Calculated properties

MgPd3Au3 (space group P63/m) by WC => density of states within about 0.4 eV of the Fermi level 0.332 states/eV per atom
Nb$_4$RuRhAl$_6$ (space group #164) by DFT-r2SCAN => elastic Debye temperature 522.8 K
Ir$_3$InAl$_2$ (space group #123), neutral Ir-site vacancy (8-fold site), supercell size: 24 atoms, reference: pure elements by BLYP (remark: doubtful: it includes the strain energy of another functional's geometry) => formation energy 1.0 eV
MoIr$_3$Al$_2$(110) surface (space group #123), film thickness 8.1 Å by DFT-HSE06 => work function 4.8 eV
FePSe(001) surface (space group #14), film thickness 10.6 Å by HISS => calculated smallest direct gap 1.616 eV
IrGe4 (space group P3121), Pt substituting for Ge (site 2 of 3), 1 in 24 by DFT-PBEsol => substitution energy 0.3 eV
Cu2CdGeS3Se (space group Cm), (010) surface, 11.7 Å film by DFT-PBEsol => electron affinity 4.6 eV
K2LiAgSe2 (space group P-4m2) by vdW-DF => energy of mixing from KAgSe and KLiSe in the P4/nmm structure 5.144 meV/atom
Cd$_3$STe$_2$(11$\bar{2}$0) surface (space group #156), film thickness 8.9 Å by DFT-PBEsol => calculated band gap 1.4 eV
TiMn$_2$Ga$_5$(100) surface (space group #139), film thickness 5.7 Å by DFT-PBEsol => magnetic moment 0.7 μB per atom
Sc$_5$GeSe$_3$S$_2$ (space group #8) by PET-OMAD-S (machine-learned potential) => volume 20 Å³ per atom
ScTiP (space group P4/nmm) by DFT-HSE06 (remark: doubtful: it includes the strain energy of another functional's geometry) => formation energy -1.3 eV per atom
YTa$_3$N$_6$ (space group #11), P substituting for N (site 1 of 6), 2.78% P doping by DFT-r2SCAN => lattice constant a 8.676 Å, lattice constant b 3.175 Å, lattice constant c 8.861 Å, mean distance from the doped site to its 5 nearest neighbours 2.595 Å, change in volume per atom 2.295 %
Ga$_2$Al$_6$B$_8$CN$_{15}$ (space group #1) by DFT-HSE06 (remark: doubtful) => calculated gap between filled and empty levels 1.266 eV
LN-type zinc metatitanate, Fe substituting for Ti, 1 in every 8 substituted by DFT-r2SCAN => net spin moment of the cell 4 μB, largest spin moment on one atom 3.468 μB
lead hafnium oxide(010) surface (space group #11), film thickness 5.1 Å by DFT-HSE06 => ionization energy 6.3 eV
Y$_2$Cu$_3$Si (space group #25), Al substituting for Si, 1 in every 4 substituted by optB86b-vdW (remark: doubtful: it includes the strain energy of another functional's geometry) => substitution energy 0.5 eV
RbGeF$_2$Cl(010) surface (space group #11), film thickness 12.0 Å by DFT-PBEsol => electron affinity 2.5 eV
VCo$_2$Ga$_3$ (space group #123), Hg substituting for Ga (13-fold site), 1 in every 12 substituted by SOGGA => density of states within about 0.4 eV of the Fermi level 0.691 states/eV per atom
PbSnSTe (space group P21/m) by PET-OMAD-S (machine-learned potential) => lowest optical phonon at the zone centre (negative if imaginary) 37.45 cm⁻¹
Mg$_3$Cd$_3$S$_2$Se$_4$ (space group #8), Sb substituting for Se (site 2 of 4), 1 in every 12 substituted by HSE12 => calculated gap between filled and empty levels 1.106 eV, net spin moment of the cell 1 μB, largest spin moment on one atom 0.422 μB
CsBeCl3 (space group C2/m) by PBEsol+D3(BJ) => electron effective mass 0.42 electron masses
VNi2Si3 (space group P-4m2), Bi substituting for Si (site 1 of 3), 16.7% Bi by PBEsol+SOC => net spin moment of the cell 1.528 μB, largest spin moment on one atom 0.655 μB, largest orbital moment on one atom, in size 0.003 μB
Li$_4$CuNCl$_2$(100) surface (space group #71), film thickness 9.0 Å by DFT-HSE06 => electron affinity 2.8 eV